{"formula": "LaY9Si8", "sg": "P21", "xc": "r2SCAN", "closest Si–Si contact distance [Å]": 2.45, "shortest Y–Si distance [Å]": 2.85, "shortest La–Si distance [Å]": 3.10}
{"formula": "Li3PaPu3S8", "sg": "R-3m", "xc": "r2SCAN", "shortest Pa–S distance [Å]": 2.70, "shortest Li–S distance [Å]": 2.77, "shortest Pu–S distance [Å]": 2.79}
{"formula": "HfPd5Sn", "sg": "P4/mmm", "xc": "r2SCAN", "shortest Pd–Sn distance [Å]": 2.68, "shortest Hf–Pd distance [Å]": 2.79, "closest Pd–Pd contact distance [Å]": 2.79}
{"formula": "RbNa2Te2", "sg": "P21/m", "xc": "r²SCAN+rVV10", "shortest Na–Te distance [Å]": 3.00, "shortest Rb–Te distance [Å]": 3.57}